DFT results

r2SCAN+rVV10 gives a surface Si atom (bonded to 3 Co and 3 Si, and to Br of the adsorbate; 0.1 Å below the adsorbate-free surface's top heavy atom) beside adsorbed atomic Br on pristine CoSi₂(111) terminated by a complete Si–Co–Si triple layer (surface concentration Γ = 0.91 nm⁻²) a min. Si-Co bond distance of 2.22 Å, a maximum Si–Co bond length of 2.33 Å, a Si-Si bond length (min) of 2.55 Å, a max. Si-Si bond distance of 2.59 Å and a d(Si–Br_ads) of 2.35 Å.